DFT results

| compound | symmetry | system | method | remark | result |
|---|---|---|---|---|---|
| InGaZnO4 | P2/m | Al on Ga's site next to interstitial O, Ga and Zn ordered in rows, charge -2, atom: Ga with 5 O at 1.87 to 1.97 Å, 1.9 Å from the defect | PBEsol ΔSCF on r2SCAN geometries | such values missed their lab check, which had only other elements | change in gallium 2p binding energy from its perfect-crystal value -1.01 eV |
| amorphous SiO2 with 4.1 F per nm² | - | reaction Si* + F* + Al(CH3)3(g) → Si(CH3)* + AlF(CH3)2(g) at a top Si atom (originally bonded to 3 O and 1 F), 1.45 nm² cell | RPBE//r2SCAN+rVV10 | not checked against measurements; one patch of a glass that a learned potential made | reaction energy of the ligand's uptake -0.71 eV |